First-principles data

Task: estimate the r2SCAN+D3(BJ) result for In2Al2Te5S in Cm.
Answer: average nearest-neighbor distance for sulfur atoms 2.371 Å and average nearest-neighbor distance for tellurium atoms 2.621 Å

Q: What does r2SCAN+D3(BJ) give for Sb₄As₂TeS₃ in Cm?
A: The average nearest-neighbor distance for sulfur atoms is 2.455 Å and the average nearest-neighbor distance for tellurium atoms is 2.829 Å.

Task: estimate the r²SCAN result for CaLa₂RhS₄O₂ in P1̄.
Answer: average nearest-neighbor distance for sulfur atoms 2.382 Å

Q: What does HSE give for α-lanthanum disulfide in P2₁/c?
A: The average nearest-neighbor distance for sulfur atoms is 2.488 Å.